Relaxed structures from a DFT study of Ge on Al's site next to Ge on Al's site in Al2O3 (R-3c)

They can include metastable forms and reference structures, such as a clean host or a free molecule. Learned potentials proposed many of the starting structures, and made any amorphous part.

A periodic cell (Al74Ge2O114, charge -2), relaxed in r2SCAN:
190
Lattice="4.7594 10.9914 -4.332 7.1392 -9.6175 -4.332 -11.8986 -1.3739 -4.332" pbc="T T T"
O -0.727 -1.47 -11.916
O 1.651 0.105 -11.923
O -0.932 1.373 -11.918
Al -0.001 0.005 -11.071
Al 0.001 -2.738 -10.577
Al -2.38 1.384 -10.588
Al 2.394 1.371 -10.599
O -1.653 -2.732 -9.769
O 5.485 -1.261 -9.75
O -4.021 -1.249 -9.759
O 0.737 -1.249 -9.75
O 0.737 1.272 -9.769
O 3.108 2.862 -9.772
O 0.924 4.114 -9.765
O -1.481 -5.062 -9.724
O -3.835 -4.113 -9.746
O 0.964 -4.095 -9.736
O 3.118 -2.848 -9.749
O -1.447 0.032 -9.748
O 3.3 -0.004 -9.746
O -4.016 1.266 -9.749
O 5.485 1.26 -9.742
O -1.655 2.862 -9.745
O -3.836 4.119 -9.744
O -1.658 5.388 -9.734
Al -4.809 -5.455 -8.889
Al 0.041 -5.48 -8.904
Al 2.384 -1.365 -8.902
Al 7.133 -1.37 -8.905
Al -2.376 -1.329 -8.907
Al -4.75 2.74 -8.907
Al 0.004 2.746 -8.908
Al 4.751 2.749 -8.91
Al -2.381 6.867 -8.902
Al -4.808 -8.236 -8.415
Al -2.334 -4.082 -8.43
Al 2.38 -4.102 -8.424
Al -4.762 -0.02 -8.413
Al 0.017 0.013 -8.416
Al 4.748 0.01 -8.411
Al 9.52 0.001 -8.419
Al -2.375 4.127 -8.419
Al 2.378 4.11 -8.433
Al -4.766 8.223 -8.424
O -3.107 -8.353 -7.63
O -0.73 -6.77 -7.632
O -3.297 -5.5 -7.62
O 1.462 -5.492 -7.587
O -5.498 -4.248 -7.576
O 3.997 -4.216 -7.572
O -3.072 -2.638 -7.574
O 1.65 -2.628 -7.581
O 6.4 -2.628 -7.587
O -5.563 -1.464 -7.605
O -0.908 -1.354 -7.572
O 3.844 -1.392 -7.61
O 8.588 -1.342 -7.581
O -7.486 -0.154 -7.562
O -3.098 -0.107 -7.583
O 1.659 -0.107 -7.591
O 6.404 -0.106 -7.584
O -5.422 1.503 -7.58
O -0.743 1.496 -7.61
O 4.029 1.501 -7.597
O 8.784 1.489 -7.584
O 1.448 2.746 -7.603
O -3.281 2.761 -7.577
O 6.219 2.75 -7.593
O -5.477 4.018 -7.585
O -0.731 4.02 -7.594
O 4.045 4.031 -7.629
O 8.773 4.01 -7.573
O -7.841 5.631 -7.599
O -3.111 5.607 -7.579
O 1.651 5.603 -7.601
O -5.671 6.87 -7.565
O -0.929 6.864 -7.59
O -3.109 8.126 -7.585
O -0.912 -9.651 -7.544
O -5.524 -6.763 -7.524
O -0.704 -4.212 -7.531
Al -2.374 -6.871 -6.776
Al 9.541 -2.712 -6.751
Al -7.083 1.382 -6.753
Al -7.159 -6.87 -6.725
Al 2.365 -6.875 -6.741
Al -4.713 -2.783 -6.74
Al 0.01 -2.735 -6.723
Al 4.754 -2.738 -6.74
Al -2.368 1.378 -6.742
Al 2.384 1.383 -6.655
Al 7.134 1.38 -6.735
Al -4.757 5.5 -6.734
Al 0.001 5.5 -6.745
Al 4.752 5.493 -6.749
Al -2.373 9.601 -6.726
Al 2.363 -9.618 -6.253
Al -4.771 -5.52 -6.256
Al -0.005 -5.483 -6.262
Al 4.721 -5.48 -6.252
Al -7.062 -1.369 -6.253
Al -2.364 -1.379 -6.257
Al 2.382 -1.366 -6.265
Al 7.147 -1.368 -6.257
Al -4.739 2.75 -6.261
Al 0.005 2.761 -6.263
Al 4.755 2.761 -6.266
Al -2.38 6.871 -6.256
Al 2.371 6.865 -6.257
Al 7.129 6.851 -6.257
Ge -9.583 2.751 -6.028
O 3.185 0.065 -5.514
O 0.846 1.34 -5.493
O 3.1 2.742 -5.522
O 5.522 4.241 -5.451
O 0.71 4.275 -5.456
O 0.701 6.791 -5.459
O 3.08 -8.14 -5.408
O 0.91 -6.868 -5.433
O 5.565 -6.925 -5.438
O -1.656 -5.612 -5.438
O 3.085 -5.607 -5.413
O 7.51 -5.612 -5.369
O -8.791 -4.041 -5.411
O -4.024 -4.035 -5.428
O 0.731 -4.015 -5.403
O 5.435 -3.986 -5.403
O -6.198 -2.767 -5.409
O -1.457 -2.755 -5.415
O 3.28 -2.743 -5.411
O -8.784 -1.54 -5.436
O -3.99 -1.514 -5.394
O 0.72 -1.5 -5.423
O 5.496 -1.489 -5.422
O -6.274 0.059 -5.372
O -1.66 0.111 -5.42
O -8.413 1.072 -5.43
O -3.816 1.378 -5.411
O 5.706 1.382 -5.439
O -6.397 2.634 -5.429
O -1.65 2.649 -5.418
O -4.027 4.238 -5.418
O -1.476 5.507 -5.42
O 3.316 5.514 -5.44
O 5.492 6.756 -5.417
O 3.092 8.346 -5.405
O 0.912 9.623 -5.415
Al 4.72 -8.266 -4.573
Al -2.375 -4.132 -4.579
Al 2.368 -4.119 -4.567
Al -9.518 -0.059 -4.589
Al -4.698 -0.021 -4.558
Al -0.007 -0.009 -4.584
Al 4.765 0.008 -4.592
Al -2.389 4.133 -4.573
Al 4.75 8.229 -4.561
Al 2.372 4.163 -4.546
Al 2.368 -6.87 -4.093
Al -4.761 -2.758 -4.09
Al -0.012 -2.743 -4.079
Al 4.738 -2.736 -4.093
Al -7.111 1.306 -4.109
Al -2.381 1.383 -4.096
Al -0.004 5.505 -4.099
Al 4.77 5.488 -4.106
Ge 2.354 1.432 -3.791
O 3.912 4.07 -3.356
O 1.658 5.554 -3.365
O 1.648 -5.394 -3.252
O -0.926 -4.126 -3.258
O -3.123 -2.879 -3.25
O -0.826 -1.308 -3.257
O 4.029 -1.267 -3.252
O -0.753 1.251 -3.252
O -3.14 2.861 -3.261
O 1.379 3.122 -3.306
O -1.01 4.161 -3.257
O 3.829 -4.124 -3.245
O 1.642 -2.897 -3.236
O -5.472 -1.284 -3.223
O 1.282 -0.251 -3.213
O -3.305 0.005 -3.242
O -5.483 1.256 -3.234
Al -2.416 -1.394 -2.403
Al 2.384 -1.418 -2.395
Al -0.12 2.775 -2.398
Al -0.031 -0.047 -1.921
O -1.67 -0.126 -1.075
O 0.721 1.481 -1.115
O 0.906 -1.405 -1.038
